Computed values

Compound & Symmetry & System & Theory & Remark & Result \\
\hline
AgNa$_{5}$F$_{6}$ & P2/m & - & GGA-PBE & - & shortest distance from Ag to its first shell of neighbours 2.434 Å; longest distance from Ag to its first shell of neighbours 2.512 Å \\
AgLiP$_{2}$S$_{6}$ & C2 & - & GGA-PBEsol & - & shortest distance from Ag to its first shell of neighbours 2.583 Å; longest distance from Ag to its first shell of neighbours 2.590 Å \\
GaAgSSe & Pm & -2.25% (010) biaxial strain, out-of-plane dimension fixed & PBE+D3(BJ) & - & shortest distance from Ag to its first shell of neighbours 2.472 Å \\
GaAgOTe & R3m & P = 8 GPa & DFT-LDA & doubtful & shortest distance from Ag to its first shell of neighbours 2.837 Å; longest distance from Ag to its first shell of neighbours 3.055 Å \\
Co2AgAl3 & Cm & - & GGA-PBE & - & shortest distance from Ag to its first shell of neighbours 2.526 Å; longest distance from Ag to its first shell of neighbours 3.061 Å \\
Sn$_{4}$Ni$_{4}$CuAg$_{7}$ & Pm & - & GGA-PBE & - & shortest distance from Ag to its first shell of neighbours 2.688 Å; longest distance from Ag to its first shell of neighbours 3.169 Å \\
Sn$_{4}$AuIn$_{4}$Ag & C2 & - & GGA-PBEsol & - & shortest distance from Ag to its first shell of neighbours 2.838 Å; longest distance from Ag to its first shell of neighbours 2.874 Å \\
Bi$_{2}$In$_{3}$Ag$_{3}$ & Pm & - & r²SCAN & - & shortest distance from Ag to its first shell of neighbours 2.844 Å; longest distance from Ag to its first shell of neighbours 3.465 Å \\
Au5Ag & P2/m & - & GGA-PBE & - & shortest distance from Ag to its first shell of neighbours 2.905 Å; longest distance from Ag to its first shell of neighbours 2.959 Å \\
IrAgCdSn & P21 & - & GGA-PBE & - & shortest distance from Ag to its first shell of neighbours 2.719 Å; longest distance from Ag to its first shell of neighbours 3.395 Å \\
AgAlSeTe & Cc & - & GGA-PBE & - & shortest distance from Ag to its first shell of neighbours 2.694 Å; longest distance from Ag to its first shell of neighbours 2.803 Å \\
SnInAg & Cm & +2% (010) biaxial strain, out-of-plane dimension fixed & GGA-PBE & doubtful & shortest distance from Ag to its first shell of neighbours 3.124 Å \\
Ag5CuSn2 & P21/m & - & GGA-PBEsol & - & shortest distance from Ag to its first shell of neighbours 2.829 Å; longest distance from Ag to its first shell of neighbours 3.056 Å \\
Ag$_{4}$Cs$_{2}$Cl$_{4}$IBr & Pm & - & GGA-PBEsol & - & shortest distance from Ag to its first shell of neighbours 2.554 Å; longest distance from Ag to its first shell of neighbours 2.906 Å \\